First-principles data

r2SCAN predicts that an O atom (bonded to 1 Ga and 2 Zn; 2.70 Å from the defect) at an O vacancy (charge +2; the missing O was bonded to 1 In, 1 Ga and 1 Zn; nearest metals Zn at 2.0 Å, In at 2.3 Å, Ga at 2.5 Å, Zn at 3.1 Å and In at 3.3 Å) in amorphous InGaZnO4 (cooled at 270 K/ps) (remark: not checked against measurements; a learned potential made the glass; without the cell's charged background, about 0.2 eV higher per unit of positive charge; with the core hole its sign may differ) has an O 1s XPS binding energy shift (initial-state approximation) referenced to the mean of all O sites in the defect-free film of -0.16 eV and an initial-state contribution to the O 1s binding energy shift, referenced to the same atom with no defect present of 0.25 eV.